Calculated properties

| Compound | Space group | Functional | Remark | Result |
|---|---|---|---|---|
| tetragonal TiSnO$_{3}$ | - | r2SCAN meta-GGA | signs depend on the cell's orientation | piezoelectric stress coefficient e$_{15}$ -4.65 C m⁻²; piezoelectric stress coefficient e$_{31}$ -1.16 C m⁻²; piezoelectric stress coefficient e$_{33}$ -1.68 C m⁻² |
| Cu2ZnSiTe2Se2 | Fmm2 | r2SCAN meta-GGA | signs depend on the cell's orientation | piezoelectric stress coefficient e$_{15}$ 0.09 C m⁻²; piezoelectric stress coefficient e$_{24}$ -0.04 C m⁻²; piezoelectric stress coefficient e$_{31}$ 0.11 C m⁻²; piezoelectric stress coefficient e$_{32}$ -0.08 C m⁻²; piezoelectric stress coefficient e$_{33}$ 0.04 C m⁻² |